Computed values

| crystal | symmetry | case | method | remark | theoretical band gap [eV] |
|---|---|---|---|---|---|
| CaMn<sub>2</sub>P<sub>2</sub> | #139 | +1% (001) biaxial strain, out-of-plane dimension fixed | LDA | - | 0.00 |
| Ti<sub>6</sub>AlGa<sub>2</sub>N<sub>3</sub> | #12 | C2/m-type order, 67% pairs of dissimilar atoms | HSE06 | - | 0.00 |
| C9Fe3O9Te2 | P-1 | at 1 GPa | HSE06 | - | 2.52 |
| C<sub>6</sub>H<sub>16</sub>O<sub>14</sub> | #2 | at 8 GPa | r2SCAN | - | 6.06 |
| Zr2Te | Cmcm | -3% biaxial strain in the (010) plane | r2SCAN+SOC | - | 0.00 |
| Ba4Sb2S | I4/mmm | - | rev-vdW-DF2 | - | 0.55 |
| Cd2SSe | P4/mmm | - | rSCAN | doubtful: the gap is so narrow that the bands may be crossed or inverted | 0.08 |
| V<sub>4</sub>CrMn | #123 | -1.2% (100) biaxial strain | HSE06 | - | 0.00 |